Formula & Case & Theory & Remark & Mo 3d5/2 BE (vs. EF, one-point calibration to experiment) [eV] & Binding energy offset of the molybdenum 3d5/2 photoemission peak from the substrate's own peak [eV] \\
\hline
bare (110)-oriented molybdenum surface & Mo atom (bonded to 10 C, and to 3 Mo of the surface) of intact adsorbed Mo(C6H6)2, coverage = 0.89/nm2 & RPBE ΔSCF on r2SCAN+rVV10 geometries & its lab check passed, but had no case like this; partly dissociated, with a bond stretched by over 18%; at best metastable, as a reacted form is lower; less sure for a transition metal in a compound & 227.99 & 0.10 \\